Computed values

We ran GGA-PBEsol on Ba4SSe2Te [Pmmm, No. 47] and found that its hole mass (harmonic mean over directions) is 0.469 m_e, its shear modulus (Hill average) is 21.97 GPa, its Young's modulus (Hill average) is 55.48 GPa, its highest zone-centre vibration of the computed cell is 182.4 cm⁻¹, its energy of mixing from Ba4Se3Te and Ba4S3Te in the Pmmm structure is -4.894 meV/atom and its Poisson's ratio (Hill average) is 0.263.
When RbLi2SeCl [I4mm] is calculated with LAK, the hole mass (harmonic mean over directions) is 1.819 m_e.
When Pb4SSe2Te [R3m, No. 160] is calculated with optB86b-vdW (remark: doubtful), the hole mass (harmonic mean over directions) is 0.128 m_e.
We ran r²SCAN on Sr2CaSbBrCl2 [P4/mmm] and found that its hole mass (harmonic mean over directions) is 0.375 m_e and its highest zone-centre vibration of the computed cell is 241.7 cm⁻¹.
When B2GaInN4 [R3m, No. 160] is calculated with GGA-PBEsol, the hole mass (harmonic mean over directions) is 0.519 m_e, the shear modulus (Hill average) is 54.01 GPa, the Young's modulus (Hill average) is 149.5 GPa, the elastic constant C11 is 246.3 GPa and the elastic constant C12 is 214.6 GPa.
When AsBGaN [P-6m2, No. 187] is calculated with r²SCAN, the hole mass (harmonic mean over directions) is 0.190 m_e.
We ran r²SCAN on Cd2Hg2S3Se [P3m1, No. 156] and found that its hole mass (harmonic mean over directions) is 0.155 m_e.
We ran r²SCAN on K3LuO8Ta2 [P-3m1, No. 164] (remark: doubtful) and found that its hole mass (harmonic mean over directions) is 4.023 m_e.
When GeMoO8Y2 [I-4, No. 82] is calculated with r²SCAN (remark: doubtful), the hole mass (harmonic mean over directions) is 3.471 m_e.
When LiPSn [P3m1, No. 156] is calculated with rev-vdW-DF2 (remark: doubtful: the gap is so narrow that the bands may be inverted), the hole mass (harmonic mean over directions) is 0.354 m_e.
We ran r2SCAN+D3(BJ)-ATM on BaSrYAsO6 [F-43m] (remark: doubtful) and found that its hole mass (harmonic mean over directions) is 1.414 m_e.
We ran r²SCAN on CsF5Sr2 [I4/mmm, No. 139] (remark: doubtful) and found that its hole mass (harmonic mean over directions) is 3.543 m_e.
We ran PBEsol+D3 on Al2S2Se [Imm2, No. 44] and found that its hole mass (harmonic mean over directions) is 0.796 m_e.
When Sc2In2GaN5 [R3m] is calculated with mTASK (remark: doubtful), the hole mass (harmonic mean over directions) is 0.454 m_e.
We ran revTPSS on CaMoO6Sr2 [C2/m, No. 12] (remark: doubtful) and found that its hole mass (harmonic mean over directions) is 3.229 m_e.
When AsBr6CsLi2 [R-3, No. 148] is calculated with GAM, the hole mass (harmonic mean over directions) is 2.294 m_e.